Calculated properties

compound  system  method  remark  thermodynamic charge transition level ε(0/-1) referenced to the Si0.75Ge0.25 valence band maximum [eV]  thermodynamic transition level (0/-1), energy below the conduction band edge of Si0.75Ge0.25 [eV]  Fermi level above the amorphous SiO2 VBM at which charge states 0 and -1 have equal formation energy [eV]  CTL (0/-1) depth below the a-SiO2 CBM [eV]
Si vacancy near the SiO2/Si0.75Ge0.25(001) interface (Si0.75Ge0.25 strained to Si)  3.3 Å from interface 2 on the Si0.75Ge0.25 side, at a site with 1 Ge and 3 Si nearest neighbours  HSE06 hybrid DFT  one site in one model; one charge is only metastable; the defect moves or rebonds away from this site; a nearby site is lower; a lower state of another sort isn't counted; this method missed its lab check  -0.05  0.96  4.35  3.12